Computed values

| crystal | symmetry | case | method | remark | result |
|---|---|---|---|---|---|
| an extra Al atom in amorphous Al2SiO5 | - | mean over cells' lowest sites | r²SCAN+rVV10 on r²SCAN geometries | not checked against measurements; a learned potential made the glass; a charge between them is left out, as it didn't stay on the guest | E(+1/+3) - E_VBM 2.70 eV |
| homogeneous gas-phase ligand-transfer reaction [Ni(allyl)(Cp)] + AlH3 → [NiH(Cp)] + AlH2(CH2CHCH2) | - | - | r²SCAN-D4//ωB97X-D3(BJ) | not checked against measurements; spin-contaminated | TS enthalpy at 298 K relative to separated reactants (singlet pathway, step 1 of 2) -8.9 kJ mol⁻¹ |
| Si2Ti | Fddd, no. 70 | Pd in solid solution, rich limits from the elemental reference phases or the onset of spontaneous vacancy formation, neglecting secondary compound phases | r²SCAN | this method missed its lab check; this route is in doubt | activation energy for Si-vacancy-mediated diffusion at equilibrium under Ti-rich conditions, referenced to the most stable site 2.02 eV; activation energy for Si-vacancy-mediated diffusion at equilibrium under Si-rich conditions, referenced to the most stable site 3.85 eV |
| the gas-phase reaction Ni(vtms)(CO)3 → Ni(CO)3 + SiMe3(vinyl) | - | vtms: vinyltrimethylsilane | a collision-limit estimate on ωB97M(2)//PBE0-D3(BJ) | not checked against measurements | maximum possible log10 k∞ at 200 °C, k∞ in s⁻¹ 5.4; maximum possible log10 k∞ at 300 °C, k∞ in s⁻¹ 7.8; maximum possible log10 k∞ at 400 °C, k∞ in s⁻¹ 9.5 |
| aluminum-doped HfO2 in the polar Pca2_1 phase, Al on 6.25% of cation sites with compensating V_O on 1.56% of O sites | - | zero pressure, single Hf30Al2O63 SQS realization, uniform (no nucleation or domain walls) switching through the tetragonal phase | r²SCAN+rVV10 | not checked against measurements; the tetragonal structure is distorted | ferroelectric switching barrier 60.1 meV per formula unit; energy of the switched state referenced to the as-built state, dopants staying on the same sites 38.3 meV per formula unit; spontaneous polarisation along c, taken as half the switched charge 44.5 μC/cm² |
| a-InZnO (In:Zn = 1:2) | - | O atom (bonded to 2 In and 2 Zn; 2.73 Å from the defect) at an O vacancy (charge 0; the missing O was bonded to 2 In and 2 Zn; nearest metals Zn at 1.7 Å, In at 1.8 Å, In at 2.1 Å, Zn at 2.9 Å and Zn at 3.5 Å) | r²SCAN | such values missed their lab check; a learned potential made the glass; it may ionize in a larger cell | ¹⁷O quadrupole coupling C_Q (eQV_zz/h) 1.77 MHz; η (EFG) 0.49 |
| bare molybdenum(110) | - | reaction [CH2O]* + Mo(cht)(CO)3 → [CH2O]Mo(cht)(CO)2* + CO (Mo(cht)(CO)3 = tricarbonyl(cycloheptatriene)molybdenum) at a full inhibitor layer of trimethoxy(propyl)silane (bound by Si(nPr)(OMe)3 → SiC5H13O2* + CH2O* + ½ H2; 2.0 per nm²), slab cell with a surface area of 1.54 nm² | optB88-vdW//r²SCAN+rVV10 | not checked against measurements; a spectator ligand has slipped on or left its metal | reaction energy to the adsorbed products, relative to the separated reactants 1.30 eV; energy of the separated products relative to the separated reactants 2.39 eV |
| amorphous TiO2 with 4.1 OH/nm² | - | H2 adsorbed on a full inhibitor layer of aniline (bound by aniline + OH* → C6H6N* + H2O; 2.7 per nm²), slab cell with a surface area of 1.46 nm² | transition-state theory on rev-vdW-DF2//r²SCAN+rVV10 | r2SCAN+rVV10 missed its lab check on layers' densities and losses; one patch of a glass that a learned potential made | Arrhenius desorption activation energy of the intact molecule at 250 °C 0.05 eV; decadic logarithm of the molecular desorption rate constant in s⁻¹ at 150 °C 12.6; decadic logarithm of the molecular desorption rate constant in s⁻¹ at 250 °C 12.7; decadic logarithm of the molecular desorption rate constant in s⁻¹ at 350 °C 12.8; decadic logarithm of the molecular desorption rate constant in s⁻¹ at 450 °C 12.8 |
| NTa | P-6m2, no. 187 | freestanding 0.76 nm (10-10) film, asymmetric slab of 6 atomic layers, Ta-terminated top surface, T = 300 K, transport along [0001] | r²SCAN | not checked against measurements | G_ball/W (ΔE_F = -0.2 eV) 3.25 G₀/nm; G_ball/W (ΔE_F = -0.1 eV) 3.69 G₀/nm; G_ball/W (ΔE_F = +0.1 eV) 4.58 G₀/nm; G_ball/W (ΔE_F = +0.2 eV) 4.97 G₀/nm |
| solid C8H12GeO8 (SMILES CC(=O)[O][Ge]([O]C(C)=O)([O]C(C)=O)[O]C(C)=O) | - | molecular crystal, sp. gr. P-421c, Z(primitive) = 2, assumed isotypic with the Si analogue | rev-vdW-DF2 | - | density 1.710 g/cm3; lattice constant a 7.336 Å; lattice constant c 11.144 Å; lowest Γ-point optical phonon wavenumber 32 cm-1 |
| 4H-CSi | P63mc, no. 186 | pair made of S incorporated on the C sublattice and vanadium incorporated on the Si sublattice, 4H, q = +2, Cs (nearly C_3v) | RPBE at r²SCAN's lattice | - | average distance between the defect S atom and 3 neighboring Si atoms 2.194 Å |
| the gas-phase dissociative electron attachment e⁻ + Htfac → CF3C(OH)CHC(O)CH2⁻ (rearranged) + H | - | parent molecule: trifluoroacetylacetone (enol) | B2GP-PLYP-D3(BJ)//ωB97X-D3(BJ) | not checked against measurements | E_th (thermochemical, 0 K) 1.04 eV |
| bare Cu(111) | - | C atom (bonded to 2 H, C and I) of intact adsorbed EtI, coverage 1.14 per nm² | PBEsol ΔSCF on r²SCAN+rVV10 geometries | not checked against measurements | core-level C 1s binding-energy shift (relative to C bonded to 2 H, C and I in gaseous EtI, after adding the adsorbate-free surface's work function) -2.35 eV |
| the gas-phase dissociation InCl(NH3) → In(NH3) + Cl | - | - | B2GP-PLYP-D3(BJ)//ωB97X-D3(BJ) | not checked against measurements | BDE(0 K) 4.56 eV |
| amorphous InGaZnO4 of low density (5.24 g/cm³) | - | In atom (neighbours O at 2.05, 2.09, 2.13 and 2.29 Å; nearest metal Zn at 3.07 Å; 3.71 Å from the defect) with the most spin in its sphere at an O vacancy holding one H (charge 0; as H on metal; the missing O was bonded to 1 In, 1 Ga and 1 Zn; nearest metals Zn at 1.9 Å, In at 2.3 Å, Ga at 3.2 Å, In at 3.7 Å and In at 3.8 Å) | r²SCAN | a learned potential made the glass; it may ionize in a larger cell; this form is never the stable one in HSE06 | site-projected s spin magnetisation (PAW sphere) 0.093 electrons; n_p↑ − n_p↓ within the atomic PAW sphere 0.026 electrons; d spin density integrated over the atom's PAW sphere -0.001 electrons |
| gaseous Ru(C8H10O)(acac)2 (C8H10O has SMILES C1=CC2CC=CC(C1)O2) | - | from the crystal with space group P-1, 2 formula units per primitive cell | rev-vdW-DF2 | - | dipole moment μ 3.50 D; mean bond length ⟨d(Ru–O)⟩ 2.075 Å; mean bond length ⟨d(Ru–C)⟩ 2.190 Å |
| amorphous In2O3 (a-In2O3) | - | O atom (bonded to 4 In at 2.15 to 2.60 Å), pristine structure from quench run 1 | HSE06 on r²SCAN geometries | such values missed their lab check; a learned potential made the glass | ¹⁷O quadrupole coupling C_Q (eQV_zz/h) 3.62 MHz |
| isolated neutral Mo–Cs atom pair | - | μ < 0 if Cs is δ−, lowest-energy electronic solution found | scalar-relativistic r²SCAN | - | dipole moment function μ(R) at R = 0.8 Å 2.91 D; dipole moment function μ(R) at R = 0.9 Å 3.47 D; dipole moment function μ(R) at R = 1 Å 3.31 D; dipole moment function μ(R) at R = 1.1 Å 2.40 D; dipole moment function μ(R) at R = 1.2 Å 1.27 D; dipole moment function μ(R) at R = 1.3 Å 0.15 D |
| the gas-phase oxidative addition Mo(CH2CHCH2)Cp(CO) + NH3 → MoH(CH2CHCH2)(NH2)Cp(CO) | - | - | ωB97M-V//ωB97X-D3(BJ) | - | transmission coefficient κ (Eckart tunneling, highest TS, 100 °C) 2.4; transmission coefficient κ (Eckart tunneling, highest TS, 200 °C) 1.7; transmission coefficient κ (Eckart tunneling, highest TS, 300 °C) 1.4; transmission coefficient κ (Eckart tunneling, highest TS, 400 °C) 1.3 |
| Mo(110) (clean) vs. a-SiO2 (4.1 OH nm⁻²) | - | initial uptake of (ethylcyclopentadienyl)(pyrrolyl)ruthenium with no inhibitor, precursor pressure of 10 Pa | transition-state theory on rev-vdW-DF2//r²SCAN+rVV10 (no better than guessing on published processes) | this method missed its lab check on sticking probabilities; first steps on ideal surfaces, not a film's selectivity; one patch of a glass that a learned potential made; the slab has a lower form; this approach missed its lab check on selectivity; uptake on Mo(110) may be too high; uptake on SiO2 is rough | log10 of the relative uptake rate on Mo(110) versus SiO2 at 250 °C 5.6; log10 of the relative uptake rate on Mo(110) versus SiO2 at 350 °C 4.8 |
| phosphosilicate glass with one P to eight Si (modelled as Si32P4O74) | - | reaction Si-O + H2 → Si-H + H-O of one molecule with one Si-O bond, at one 1.62 Å bond picked as typical, with the attacked Si bonded to 4 O, and the leaving O to 2 Si at an angle of 148° to the bond | r²SCAN+rVV10 | not checked against measurements; the glass is a bond-switching model | energy of the unreacted molecule adjacent to the bond vs. the isolated molecule and guest-free glass 0.07 eV |
| native cobalt oxide, modelled as wurtzite CoO(0001) with 5.7 bridging OH/nm² | - | reaction C6H6N* + H2O → aniline + OH* at a full inhibitor layer of aniline (bound by aniline + OH* → C6H6N* + H2O; 3.6 per nm²), slab cell with a surface area of 1.40 nm² | r²SCAN+rVV10 | this method missed its lab check on layers' densities and losses | transition-state energy relative to the separated reactants -0.61 eV; reaction energy to the adsorbed products, relative to the separated reactants -0.63 eV; energy of the separated products relative to the separated reactants 0.29 eV; E(separated products) − E(separated reactants), with the surface annealed -0.10 eV; by-product desorption energy 0.91 eV |
| diamond cubic Si | Fd-3m | In on Si's site next to interstitial C, in its lowest form at each charge | DD-r²SCAN | - | lowest eigenvalue of the elastic dipole tensor in charge state -1, with the Fermi level at the VBM (positive for lattice expansion) -1.1 eV; intermediate principal double-force moment of the defect (elastic dipole, positive = expansive), charge -1, Fermi level at the top of the valence band 11.5 eV; elastic dipole tensor, max. principal value (q = -1, E_F at VBM, > 0 for expansion) 23.1 eV |
| gaseous WF2Cl3 | - | name: trichlorodifluorotungsten | CCSD(T)//ωB97X-D3(BJ) | not checked against measurements | IP_vert 9.10 eV; adiabatic ionization energy 8.68 eV; EA_vert 2.70 eV; adiabatic electron affinity 3.13 eV; vertical detachment energy of the anion 3.48 eV |
| amorphous In-Ga-Zn-O (In:Ga:Zn = 5:1:6) | - | O atom (bonded to 3 In and 1 Zn; 3.35 Å from the defect) at an O vacancy (charge 0; the missing O was bonded to 1 In and 3 Zn; nearest metals In at 1.5 Å, Zn at 1.5 Å, Zn at 2.4 Å, Zn at 2.9 Å and In at 3.5 Å) | LAK on r²SCAN geometries | such values missed their lab check; a learned potential made the glass; it may ionize in a larger cell; the sign means little, as η is near 1 | ¹⁷O quadrupole coupling C_Q (eQV_zz/h) 1.62 MHz |
| a free-standing (110) film of 6 cation layers cut from tetragonal (P42/nmc) ZrO2 | - | indexed on a 3.6 × 3.6 × 5.2 Å cell, with 2 × (O replaced by 2 F) on each face per 26 Å² cell | PBEsol on r²SCAN+rVV10 geometries | not checked against measurements; it may have no barrier to the lower form; only metastable | γ_surf (mean of both faces, relative to the crystal and free HF and H2O at 0 K) -1.23 J/m^2; energy with respect to the bulk monoclinic (P21/c) phase and isolated HF and H2O molecules at 0 K -260.6 meV per cation; reaction energy relative to the bare film per O replaced by 2 F, consuming HF and releasing H2O (negative if favorable) -2.524 eV; absolute value of the vacuum-level discontinuity across the film 0.11 eV |
| amorphous In-Ga-Zn oxide (In:Ga:Zn = 2:1:2) | - | O atom (bonded to 2 In and 2 Zn at 2.06 to 2.23 Å), defect-free, quenched sample 3 | r²SCAN | such values missed their lab check; a learned potential made the glass | ¹⁷O quadrupole coupling C_Q (eQV_zz/h) 2.68 MHz; η (EFG) 0.84 |
| gas-phase reaction Ir(hfac)(CO)2 + H2 → IrH(CO)2 + Hhfac | - | hfac: hexafluoroacetylacetonato | transition-state theory on ωB97M-V | not checked against measurements; the saddle lies below the separated products; oxidative addition wasn't searched | log10 of the pseudo-first-order rate constant in s⁻¹ at 100 Pa of co-reactant and 200 °C -9.1; log10 of the pseudo-first-order rate constant in s⁻¹ at 100 Pa of co-reactant and 300 °C -5.5; log10 of the pseudo-first-order rate constant in s⁻¹ at 100 Pa of co-reactant and 400 °C -3.7 |
| the gas-phase reaction MoCp2H2 + H2 → MoCpH3 + CpH | - | - | PBE0-D3(BJ) | not checked against measurements; the saddle lies below the separated products; the products need a change of spin; oxidative addition wasn't searched | one-step activation enthalpy at 298 K relative to the separated reactants 207.2 kJ mol⁻¹; ΔS^‡ of the elementary step at 298 K and 1 bar, vs. separated reactants -105 J/(mol K) |
| methylated a-SiO2 representing SiOCH, with surface densities of 2.8 nm⁻² for Si-CH3 and 1.4 nm⁻² for OH | - | reaction O-H* + SiH3(NiPr2) → O-SiH2(NiPr2)* + H2 (SiH3(NiPr2) = (diisopropylamino)silane), A = 1.45 nm², P = 10 Pa | transition-state theory on rev-vdW-DF2//r²SCAN+rVV10 | this method missed its lab check on sticking probabilities; one patch of a glass that a learned potential made; the slab may have a lower form; with estimated vibrations | log10(k/s⁻¹) from the adsorbed state at 250 °C -2.7 |
| amorphous Al2O3 with 7.2 OH/nm² | - | reaction MoCl5 → MoCl4* + Cl* at a full inhibitor layer of 1,3-diisopropylimidazol-2-ylidene (bound by IiPr → IiPr*; 0.9 per nm²), A = 1.11 nm², P = 10 Pa | transition-state theory on r²SCAN+rVV10 | not checked against measurements; a product has no bond to the surface, and might desorb; a surface atom is drawn up, over an unknown barrier; from a constrained structure, not a true saddle; one patch of a glass that a learned potential made; the product can fall back, so it assumes a further step that takes 1 s; the slab has a lower form; with estimated vibrations | log10 of the net rate per site in s⁻¹ at 250 °C, ignoring competing reactions 3.0; log10 of the net rate per site in s⁻¹ at 400 °C, ignoring competing reactions 3.1; log10 of the net rate per site in s⁻¹ at 550 °C, ignoring competing reactions 0.2 |
| Zn adatom layer on the (111) face of iridium | - | lateral cell area: 1.03 nm² | rev-vdW-DF2 | lies above a mixture of thinner and denser layers in rev-vdW-DF2 | work function Φ at 3.9 nm⁻² 4.73 eV; average QTAIM (Bader) charge per adsorbate at 3.9 nm⁻² 0.29 e; work function Φ at 5.8 nm⁻² 4.55 eV; average QTAIM (Bader) charge per adsorbate at 5.8 nm⁻² 0.28 e; work function Φ at 7.8 nm⁻² 4.66 eV; average QTAIM (Bader) charge per adsorbate at 7.8 nm⁻² 0.24 e |